Simulation summary

Task: estimate the r²SCAN+rVV10 result for a single copper adatom on Ta(110) whose surface layer is a quarter Sb (remark: probably depends on the cell's size; the added element's arrangement is assumed).
Answer: nearest-neighbour distance to Ta at the preferred adsorption site 2.60 Å, zad − z_top(clean) at the lowest-energy site 1.35 Å, Bader charge at the most stable site -0.42 e and adatom spin moment magnitude (Hirshfeld) at the preferred adsorption site 0.00 μB